First-principles data

Pt2 S3 Se3 Ta1 (space group P3m1) | HSE06+D3(BJ) (remark: doubtful: it includes the strain energy of another functional's geometry) | ΔEf -0.6 eV/atom
Se5 V1 (space group Cmcm), in the ferromagnetic phase | r2SCAN+D3(BJ) | ΔEf -0.4 eV/atom
Hg2MnPN4 (space group Fmm2) | GGA-PBEsol | ΔEf 0.2 eV/atom
Cr1 Nb3 (space group Immm) | SevenNet-l3i5 (machine-learned potential) (remark: doubtful: it relaxed to a cell whose proportions differ from the given one's by over 8%) | ΔEf 0.1 eV/atom
Co1 F6 Y1 (space group R-3) | r²SCAN | ΔEf -3.2 eV/atom
Ag1 Pd1 Sr2 (space group P4/mmm) | PET-MAD-S 1.6 (machine-learned potential) | ΔEf -0.4 eV/atom
Co3 Ni4 Ru1 Si4 (space group Cm) | r²SCAN | ΔEf -0.4 eV/atom
Sb1 Sc1 Se1 Te2 (space group R3m) | SCAN+rVV10 | ΔEf -0.8 eV/atom
Si1 Ti1 V1 (space group P4/nmm) | RPA@r2SCAN | ΔEf -0.6 eV/atom
Lu2 Nb1 O8 Ta1 (space group P-1) | GGA-PBEsol | ΔEf -3.3 eV/atom
HfSn2S3Se3 (space group R3) | RPA@r2SCAN | ΔEf -0.8 eV/atom
Al3 As2 B4 N5 (space group Imm2) | GGA-PBEsol | ΔEf -0.6 eV/atom
Fe2 In3 Mn1 (space group P4/mmm) | GGA-PBEsol (remark: not the ground state) | ΔEf 0.3 eV/atom
Al1 Ga1 Te3 (space group Pmm2) | r²SCAN | ΔEf -0.5 eV/atom
C30H20OTe (space group P-1) | TM (remark: doubtful: it includes the strain energy of another functional's geometry) | ΔEf 0.0 eV/atom
Ge3 S1 Te2 (space group Cm) | optB88-vdW | ΔEf -0.2 eV/atom
Mg1 S3 Se2 Zn4 (space group R3m) | DFT-LDA (remark: doubtful: it includes the strain energy of another functional's geometry) | ΔEf -0.9 eV/atom
MgIn2SeSTe2 (space group P1), P1 order with 50% unlike pairs | GGA-PBEsol | ΔEf -0.6 eV/atom
C10H12Sb2O4 (space group P-1) | r2SCAN+D4 (remark: doubtful: it includes the strain energy of another functional's geometry) | ΔEf -0.2 eV/atom
inverse perovskite LiSrH3 (space group Pm-3m) | PET-OMat-S+D3(BJ) (machine-learned potential) | ΔEf -0.6 eV/atom
FeRh2Ge (space group Fm-3m) | RPA@PBEsol (remark: doubtful: it includes the strain energy of another functional's geometry) | ΔEf -0.4 eV/atom
Bi1 Cs1 K1 La1 S4 (space group P2/m) | GGA-PBEsol | ΔEf -1.4 eV/atom
In4Al3N2As5 (space group R3m) | DFT-LDA (remark: doubtful: it includes the strain energy of another functional's geometry) | ΔEf -0.2 eV/atom
ZrRuCoAl (space group F-43m) | r2SCAN-L | ΔEf -0.6 eV/atom